According to r²SCAN, the (010) surface of Y4PdAu3 [Pmm2] (ending in Y2PdAu over Y2Au2 and, on the other side, ending in Y2Au2 over Y2PdAu) has a mean E_surf of 1.28 J/m2 and a mean tensile surface stress averaged over in-plane directions of 0.7 N/m.

According to DD-RSH-CAM, a missing O atom (v_O) in ordered Ga0.25Al1.75O3 [R-3] (18f site at (0.0, 0.16, 0.25)) (remark: further charges may be stable) has a luminescence band width at 300 K for capture of a hole by the defect with charge +1 of 0.84 eV.

According to r2SCAN+U, barium nickel vanadate [R-3] has a formation energy relative to the convex hull of 0.0 meV/atom and a D_calc of 4.88 g cm⁻³.

At the r²SCAN level, the Ge–N complex (Ge_Zr–N_O) in monoclinic zirconium oxide [P21/c] shows an energy of the lowest-lying structure found with net charge -1 and pair distance 4.63 Å, referenced to the closest pair of 0.30 eV and an energy of the lowest-lying structure found with net charge -1 and pair distance 4.94 Å, referenced to the closest pair of 0.37 eV.

According to HSE, a (10-1)-oriented surface of lead diselenide [C2/m] (terminated by Se over Se and Pb, from the bulk band edges) has a valence band maximum below the vacuum level of 5.6 eV.

At the r2SCAN+rVV10 level, a (100)-oriented surface of YTe2 [P4/nmm] (terminated by a half-occupied layer of YTe2 over YTe2) shows an outward relaxation of surface Y atoms relative to the slab center of -0.57 Å.

According to r²SCAN, dibismuth trimolybdenum dodecaoxide [P21/c] has a formation energy relative to the convex hull of 0.0 meV/atom, a cohesive energy of the solid of 5.18 eV atom⁻¹, a D_calc of 6.21 g cm⁻³ and a formation energy E_f calculated with spin–orbit coupling (SOC) of -1.848 eV atom⁻¹. Experimentally, it has a density of 6.14 g/cm³ (α, 298 K, observed density).

According to r2SCAN+rVV10, a self-trapped hole in K2Au2SnS4 [P-1] (remark: no self-trapped carrier was found) has a polaron binding energy of 0.00 eV.

At the r2SCAN+rVV10 level, a random alloy of CuAl0.75Ga0.25Te2 [I-42d] shows a cell volume per atom of 27 Å³/atom.

At the r2SCAN with HSE06 band edges level, a missing Rh atom (v_Rh) in RhPSe [P213] (remark: further charges may be stable) shows a trap level Et − Ev (3+/2+) of 0.27 eV, a trap depth Ec − Et (3+/2+) of 1.58 eV, a trap level Et − Ev (2+/+) of 0.42 eV, a trap depth Ec − Et (2+/+) of 1.43 eV, a trap level Et − Ev (+/0) of 0.57 eV and a donor ionization energy (+/0) of 1.27 eV.

At the r²SCAN level, a (001)-oriented surface of NiV4S8 [C2/m] (terminated by S over S and 2 V, from the bulk band edges) shows an electron affinity of 5.8 eV.

At the r2SCAN+rVV10 with HSE06 band edges level, H in an interstitial position (H_i) in rock-salt barium monotelluride (Δμ at the growth limit of lowest defect ΔHf) shows a formation energy with the Fermi level at midgap of 1.95 eV.

According to r2SCAN with HSE06 band edges, a Ba interstitial (Ba_i) in cubic barium difluoride [Fm-3m] (remark: further charges may be stable) has a luminescence band width at 300 K for capture of a hole by the defect with charge +1 of 0.46 eV.

At the HSE level, a (0001)-oriented surface of MnPdTeO6 [P-31c] (terminated by a half-occupied layer of Mn over 3 O, from the bulk band edges) shows a valence band maximum below the vacuum level of 7.1 eV.

According to HSE, Cr incorporated on the Mg sublattice (Cr_Mg) in BaMg5As4 [P-3m1] (Wyckoff 2d, x = 1/3, y = 2/3, z = 0.21) has a trap level Et − Ev (+/0) of 0.23 eV, a donor ionization energy (+/0) of 1.15 eV, an acceptor ionization energy (0/−) of 0.80 eV and a trap depth Ec − Et (0/−) of 0.58 eV.

At the r²SCAN level, a neutral missing Co atom (v_Co) in YCo9Si4 [I4/mcm] (cobalt-rich environment, lattice site 4d at (x, y, z) = (0, 0.5, 0)) shows a defect formation energy without geometry optimisation of 0.98 eV and a ΔM_tot of 0.1 μ_B.